Simulation summary

compound, case, method, remark, result
the gas-phase abstraction Al(C2H5)3 + CH3 → Al(C2H4)(C2H5)2 + CH4, -, ωB97X-D3(BJ), -, C-H distance (reacting bond in the first reactant) 1.10 Å; C-H Mayer bond order (reacting bond in the first reactant) 0.96; Hirshfeld charge on the Al in the first reactant 0.57 e; Hirshfeld charge on the C at the reaction site in the first reactant -0.12 e
amorphous oxide with a metal composition of In:Ga:Zn = 2:1:3, "O atom (bonded to 2 In and 2 Zn; 2.74 Å from the defect) at interstitial H (charge -1; as H on metal; nearest metals Zn at 1.6 Å, Zn at 1.7 Å, In at 2.9 Å, In at 3.1 Å and Zn at 3.3 Å)", r2SCAN, "not checked against measurements; a learned potential made the glass; usually not the lowest form at this charge; without the cell's charged background, about 0.2 eV higher per unit of positive charge; with the core hole its sign may differ", initial-state O 1s binding-energy shift (relative to its element's mean in the defect-free film) 0.37 eV; initial-state O 1s binding-energy shift (relative to the same atom without the defect) -0.21 eV